Computed values

Calculations on ordered Sn0.4Ge0.6S0.4Te0.6(010) (Cm) (slab thickness = 8.3 Å) with DFT (PBEsol) yield an electron affinity χ of 3.97 eV.
Calculations on VTiSi2(010) (Cmmm) (slab thickness = 6.3 Å) with DFT (PBE) yield a work function Φ of 3.88 eV.
Calculations on Al2NiRu(110) (P4/mmm) (slab thickness = 6.3 Å) with DFT (PBE) yield a work function Φ of 4.92 eV.
Calculations on ordered MgS0.5Se0.5(11-20) (R3m) (slab thickness = 4.1 Å) with SevenNet-l3i5+D3(BJ) (machine-learned potential) yield a specific surface energy of 0.62 J m⁻².